crystal; space group; system; functional; remark; result
the reaction Mo(CH2CHCH2)Cp(CO)2* → Mo(cyclo[CCHCHCHCH])(CH2CHCH2)(CO)2* + H* on Mo(110) precovered with 11.4 O per nm²; -; 1.75 nm² cell; r²SCAN+rVV10//rev-vdW-DF2; "the same calculation in rev-vdW-DF2 missed its lab check on clean surfaces' barriers; the layer rearranges into a higher form than its reference, and a lower one may exist; the layer has a lower arrangement that the search missed"; activation barrier from the adsorbed reactant 2.03 eV
monoclinic zirconium(IV) oxide; P21/c; As_O, As relaxed away from the three-coordinate oxygen site, resembling a vacancy–interstitial complex, +5 charge state; DFT-r2SCAN; -; "distance from As to O (the 4th nearest O among the neighbors of As and of its starting site) 1.98 Å; stretching force constant between As and O (the 4th nearest O among the neighbors of As and of its starting site) 1.5 eV/Å²; distance from As to Zr (the nearest Zr among the neighbors of As and of its starting site) 2.64 Å; stretching force constant between As and Zr (the nearest Zr among the neighbors of As and of its starting site) 11.1 eV/Å²; distance from As to O (the 5th nearest O among the neighbors of As and of its starting site) 2.98 Å; stretching force constant between As and O (the 5th nearest O among the neighbors of As and of its starting site) 0.1 eV/Å²"
alpha-aluminum(III) oxide; R-3c; N_O–Y_Al center, charge 0, spin 1/2, about C1 symmetry, nucleus: Al with 5 O at 1.86 to 2.01 Å and 1 N at 1.99 Å, 1.99 Å from the atom with the most spin; DD-PBE0 on HSE06 geometries; the isotropic part lacks core polarization; "isotropic ²⁷Al hyperfine coupling a -15.0 MHz; axial ²⁷Al hyperfine coupling b (A∥ = a + 2b) 1.65 MHz"
HfO2; Pca21; Si on Hf's site next to a vacancy of Hf, charge -4, C1 symmetry, local vibrational mode: the 3rd highest of 3, mostly of atoms other than the defect's Si; DFT-r2SCAN; may lie within the host's longitudinal optical band; "share of the mode's kinetic energy (on an O 1.66 Å from the defect's Si) 0.43; share of the mode's kinetic energy (on an O 1.65 Å from the defect's Si) 0.13; share of the mode's kinetic energy (on a nearby O) 0.12; share of the mode's kinetic energy (on the defect's Si) 0.10; share of the mode's kinetic energy (on an O 1.58 Å from the defect's Si) 0.05; share of the mode's kinetic energy (on an O 1.71 Å from the defect's Si) 0.05"